First-principles data

We ran OFR2 on Ru3ZnSiGe (I4/mmm) (remark: doubtful: it includes the strain energy of another functional's geometry) and found that its E_f is -0.3 eV per atom. When TiVPd8 (P4/m) is calculated with HSEsol, the density of states within about 0.4 eV of the Fermi energy is 0.481 states/eV per atom, the spin polarization near the Fermi level is 21.81 %, the largest single-site spin moment (m_max) is 2.242 μB and the E_mix (ref. TiPd4 and VPd4, both I4/m) is -57.49 meV atom⁻¹.